According to r²SCAN, KYNb2O6 (space group I-42m) has a formation energy per atom of -2.93 eV per atom.

According to r²SCAN, Zr2TiMoN4 (space group P2/m) ((100)-plane biaxial strain: -1.5%) has an a-axis lattice constant of 5.400 Å, a unit-cell parameter b of 3.113 Å, a lattice parameter c of 5.423 Å, a density ρ of 7.381 g/cc, an average distance from each atom to its closest neighbor of 2.175 Å and a shortest Ti–neighbor distance in the first coordination shell of 2.143 Å.